* orthorhombic InSiAs [Imm2]: Boltzmann equation in r2SCAN+rVV10 relative coherence contribution to the lattice thermal conductivity at room temperature (dispersion-corrected r2SCAN) 0.00 %, anisotropy factor κ_lat(max)/κ_lat(min) at room temperature from the BTE with the r2SCAN meta-GGA 1.55, minimum principal component of κph(300 K) from the BTE at the r²SCAN level 14.40 W/(m·K), mean relative phonon linewidth at room temperature (dispersion-corrected r2SCAN) 0.6 %, average κL at room temperature (BTE, r2SCAN) 17.94 W/(m·K)
* K5InSe4 [Pmn21]: Boltzmann equation in r2SCAN+rVV10 relative coherence contribution to the lattice thermal conductivity at room temperature (dispersion-corrected r2SCAN) 24 %, anisotropy factor κ_lat(max)/κ_lat(min) at room temperature from the BTE with the r2SCAN meta-GGA 2.32, minimum principal component of κph(300 K) from the BTE at the r²SCAN level 0.39 W/(m·K), mean relative phonon linewidth at room temperature (dispersion-corrected r2SCAN) 4.3 %, average κL at room temperature (BTE, r2SCAN) 0.63 W/(m·K)
* orthorhombic DyCsSb₂Te₅ [Pnma]: Boltzmann equation in r2SCAN+rVV10 relative coherence contribution to the lattice thermal conductivity at room temperature (dispersion-corrected r2SCAN) 27 %, anisotropy factor κ_lat(max)/κ_lat(min) at room temperature from the BTE with the r2SCAN meta-GGA 3.39, minimum principal component of κph(300 K) from the BTE at the r²SCAN level 0.33 W/(m·K), mean relative phonon linewidth at room temperature (dispersion-corrected r2SCAN) 3.6 %, average κL at room temperature (BTE, r2SCAN) 0.69 W/(m·K)
* tetragonal Sn₂BeZnCs₄Te₈ [P4₂/nnm]: Boltzmann equation in r2SCAN+rVV10 relative coherence contribution to the lattice thermal conductivity at room temperature (dispersion-corrected r2SCAN) 15 %, anisotropy factor κ_lat(max)/κ_lat(min) at room temperature from the BTE with the r2SCAN meta-GGA 2.29, minimum principal component of κph(300 K) from the BTE at the r²SCAN level 0.70 W/(m·K), mean relative phonon linewidth at room temperature (dispersion-corrected r2SCAN) 2.4 %, average κL at room temperature (BTE, r2SCAN) 1.01 W/(m·K)
* tetragonal Bi₂₈Sn₁₁Sr₂₈K₄ [P4̄]: Boltzmann equation in r2SCAN+rVV10 relative coherence contribution to the lattice thermal conductivity at room temperature (dispersion-corrected r2SCAN) 52 %, anisotropy factor κ_lat(max)/κ_lat(min) at room temperature from the BTE with the r2SCAN meta-GGA 1.06, minimum principal component of κph(300 K) from the BTE at the r²SCAN level 0.26 W/(m·K), mean relative phonon linewidth at room temperature (dispersion-corrected r2SCAN) 4.2 %, average κL at room temperature (BTE, r2SCAN) 0.27 W/(m·K)
* monoclinic GaAg₂Rb₃S₄ [P2₁/c]: Boltzmann equation in r2SCAN+rVV10 relative coherence contribution to the lattice thermal conductivity at room temperature (dispersion-corrected r2SCAN) 38 %, anisotropy factor κ_lat(max)/κ_lat(min) at room temperature from the BTE with the r2SCAN meta-GGA 1.20, minimum principal component of κph(300 K) from the BTE at the r²SCAN level 0.40 W/(m·K), mean relative phonon linewidth at room temperature (dispersion-corrected r2SCAN) 5.0 %, average κL at room temperature (BTE, r2SCAN) 0.44 W/(m·K)
* rhombohedral Sn₁₉Zn₄Sr₃Ba [R3]: Boltzmann equation in r2SCAN+rVV10 relative coherence contribution to the lattice thermal conductivity at room temperature (dispersion-corrected r2SCAN) 53 %, anisotropy factor κ_lat(max)/κ_lat(min) at room temperature from the BTE with the r2SCAN meta-GGA 1.03, minimum principal component of κph(300 K) from the BTE at the r²SCAN level 0.31 W/(m·K), mean relative phonon linewidth at room temperature (dispersion-corrected r2SCAN) 5.2 %, average κL at room temperature (BTE, r2SCAN) 0.31 W/(m·K)
* tetragonal Bi₂Sr₅O₂ [P4/mmm]: Boltzmann equation in r2SCAN+rVV10 relative coherence contribution to the lattice thermal conductivity at room temperature (dispersion-corrected r2SCAN) 6.00 %, anisotropy factor κ_lat(max)/κ_lat(min) at room temperature from the BTE with the r2SCAN meta-GGA 1.20, minimum principal component of κph(300 K) from the BTE at the r²SCAN level 2.18 W/(m·K), mean relative phonon linewidth at room temperature (dispersion-corrected r2SCAN) 4.1 %, average κL at room temperature (BTE, r2SCAN) 2.47 W/(m·K)
* Rb8In27Sb19 [R3m]: Boltzmann equation in r2SCAN+rVV10 relative coherence contribution to the lattice thermal conductivity at room temperature (dispersion-corrected r2SCAN) 27 %, anisotropy factor κ_lat(max)/κ_lat(min) at room temperature from the BTE with the r2SCAN meta-GGA 1.07, minimum principal component of κph(300 K) from the BTE at the r²SCAN level 0.64 W/(m·K), mean relative phonon linewidth at room temperature (dispersion-corrected r2SCAN) 3.0 %, average κL at room temperature (BTE, r2SCAN) 0.66 W/(m·K)
* monoclinic Cd₃Cs₂Te₄ [P2/c]: Boltzmann equation in r2SCAN+rVV10 relative coherence contribution to the lattice thermal conductivity at room temperature (dispersion-corrected r2SCAN) 20 %, anisotropy factor κ_lat(max)/κ_lat(min) at room temperature from the BTE with the r2SCAN meta-GGA 1.40, minimum principal component of κph(300 K) from the BTE at the r²SCAN level 0.43 W/(m·K), mean relative phonon linewidth at room temperature (dispersion-corrected r2SCAN) 3.7 %, average κL at room temperature (BTE, r2SCAN) 0.51 W/(m·K)
* Rb2CuPd2S4 [Fmmm]: Boltzmann equation in r2SCAN+rVV10 relative coherence contribution to the lattice thermal conductivity at room temperature (dispersion-corrected r2SCAN) 6.00 %, mean relative phonon linewidth at room temperature (dispersion-corrected r2SCAN) 2.8 %